Computed values

H_i near the amorphous-Al₂O₃/β-Ga₂O₃(2̄01) heterointerface, 4.3 Å into the β-Ga2O3 from interface 1, bonded to 1 O at charge +1, bonded to 2 Ga at charge -1 by TASK (remark: one site in one model; the same calculation in HSE06 missed its lab check) => defect transition energy (+1/-1) measured upward from the top of the β-Ga₂O₃ valence band 3.78 eV
C on O's site near the interface of amorphous SiO2 on β-Ga2O3(-201), at a depth of 3.2 Å inside the β-Ga₂O₃, measured from interface 1 by r²SCAN (remark: one site in one model; a metastable level in HSE06; the same calculation in HSE06 missed its lab check) => defect transition energy (+1/0) measured upward from the top of the β-Ga₂O₃ valence band 1.65 eV, defect transition energy (0/-1) measured upward from the top of the β-Ga₂O₃ valence band 1.73 eV, defect transition energy (-1/-2) measured upward from the top of the β-Ga₂O₃ valence band 1.46 eV